Calculated properties

r2SCAN run on AlAu6Ge (space group I4/mmm) finished: real permittivity ε′ at 633 nm = -13, Im(ε) at 633 nm = 23